Simulation summary

rev-vdW-DF2 gives the H-elimination step cyclo[CH$_{2}$CH$_{2}$CH$_{2}$CH$_{2}$CH$_{2}$CH$_{2}$]* → cyclo[CH$_{2}$CH$_{2}$CH$_{2}$CH$_{2}$CH$_{2}$CH]* + H* on a RuAl(110) slab with Al/Ru termination a C-H distance in the transition state (breaking bond) of 1.64 Å, a magnitude of the transition state's imaginary frequency (rigid slab) of 886 cm-1, a net Bader charge on the adsorbate in the transition state of -0.22 e and a zero-point correction to the forward barrier of -0.15 eV.
HISS predicts that Ta replacing Al in alpha-Al$_{2}$O$_{3}$ [R$\bar{3}$c] (overall spin moment 1 μB when the defect charge is +1, 2 μB when it is 0) (remark: such barriers missed their lab check, and real ones can be far lower) has a classical capture barrier from the configuration-coordinate curves (electron capture at charge +1) of 0.91 eV and a Marcus capture barrier (electron capture at charge +1) of 0.88 eV.
transition-state theory on HSE06-D3(BJ)//r²SCAN+rVV10 with a CCSD(T) cluster correction predicts that the etch step (*O)3Si(NH2) + HF(g) + H2O(g) → (*O)3SiF + H2O(g) + NH3(g) (HF replacing NH2, with H2O as the proton's relay) on (101) surface of α-cristobalite SiO$_{2}$ with a single-silanol density of 4.9 nm⁻² (1.63 nm² supercell) (remark: r2SCAN+rVV10 missed its lab check on barriers; a higher saddle may lie on the way; a proton is already shared or passed in the adsorbed state; other bonds change too) has a log10 of the rate constant of crossing the barrier in s⁻¹ (from the adsorbed state, 25 °C) of -3.0 and a log10 of the rate constant of crossing the barrier in s⁻¹ (from the adsorbed state, 250 °C) of 3.5.
RPBE//r²SCAN+rVV10 predicts that the ligand transfer F* + AlCl(CH3)2 → Cl* + AlF(CH3)2, which hands Cl to a top Al atom (originally bonded to 5 F; already with 1 Cl in place of as many F) on 5-coordinate surface site on α-AlF$_{3}$(01$\bar{1}$2) (surface unit cell of 1.92 nm²) (remark: not checked against measurements; other bonds change too; the ligand ends on another atom) has a reaction energy (from the separated reactants to the separated products) of 0.43 eV.
r²SCAN+rVV10 gives a single Au adatom at a B step (with a triangular microfacet) of Ir(111) (remark: this method missed its lab check on barriers; the program warned about an electronic state) a hopping barrier on the upper terrace of 0.172 eV, a hopping barrier along the step's foot of 0.475 eV, a barrier for descending the step by a hop, from its upper edge of 0.269 eV and a Ehrlich-Schwoebel barrier by a hop (descent saddle less terrace saddle) of -0.022 eV.
r²SCAN+rVV10 predicts that SiI$_{4}$/c-TaN(100), clean surface, distorted (associative (non-dissociative) adsorption at 0.65 nm⁻²) (remark: partly dissociated, with a bond stretched by over 18%; the thin slab distorts; the surface is metastable, as it has a lower form; at best metastable, as a reacted form is lower in r2SCAN+rVV10) has a shortest bond from adsorbate I to surface Ta of 2.90 Å, a shortest bond from adsorbate Si to surface N of 1.82 Å and a largest change in I-Si bond length on adsorption of 0.522 Å.
HSE06 gives an O atom (bonded to 2 Si at 1.58 to 1.69 Å with an angle of 145°; 2.3 Å from the defect's centre; 0.9 Å into the amorphous SiO2 from the interface at the C face (000-1) of 4H-SiC) at interstitial H (charge -1; 0.2 Å into the amorphous SiO2 from the interface at the C face (000-1) of 4H-SiC) in a stack of nitrogen-containing SiO$_{2}$ on the ±(0001) surfaces of 4H-SiC (remark: one small model of the interface; atoms move off their sites) an intrinsic-atomic-orbital (IAO) charge of O (ground state) of -0.93 e.
r²SCAN ΔSCF on HSE06 geometries predicts that an O atom (bonded to 1 H at 0.97 Å, 1 Si at 1.67 Å and 1 Ga at 2.05 Å; bonded to the added H; 1.0 Å into the amorphous SiO2 from the interface) at an N vacancy with added 2 H (charge +3; 0.3 Å into the amorphous SiO2 from the interface) in a stack of SiO2 on GaN(1-100) (remark: atoms' shifts narrowly missed their lab check; one small model of the interface; atoms move off their sites; the passivant doesn't stay bonded at the defect; a lower structure may be missing) has a core-level O 1s binding-energy shift (relative to the mean line inside the amorphous SiO2 without the defect) of 3.23 eV.